{"formula": "Pb4Sn3Se7", "sg": "R-3m", "case": "R-3m order with 14% unlike pairs", "xc": "GGA-PBE", "remark": "doubtful: it includes the strain energy of another functional's geometry", "energy difference ΔE with respect to the R-3m arrangement having 43% dissimilar-atom pairs [meV atom⁻¹]": -1.336}